Computed values

V2F5 (space group #15) by r2SCAN meta-GGA → density 3.76 g/cm³, energy above competing phases 42 meV/atom, cohesive energy 5.10 eV/atom
L12 PtCo3 by r2SCAN meta-GGA → density 12.64 g/cm³, energy above competing phases 31 meV/atom, cohesive energy 5.02 eV/atom, states at Fermi level 0.61 per eV per atom